First-principles data

formula & case & functional & remark & quadrupole coupling C_Q of ¹⁷O [MHz] & field-gradient asymmetry η \\
\hline
amorphous phase of InGaZnO4 (270 K/ps quench) & O atom (bonded to 2 In and 1 Zn; 2.87 Å from the defect) at an O vacancy holding one H (charge +1; as H on metal; the missing O was bonded to 1 In, 1 Ga and 2 Zn; nearest metals Ga at 1.9 Å, Zn at 2.4 Å, Zn at 2.5 Å, In at 2.8 Å and Ga at 3.3 Å) & r2SCAN & such values missed their lab check; a learned potential made the glass & 4.32 & 0.36 \\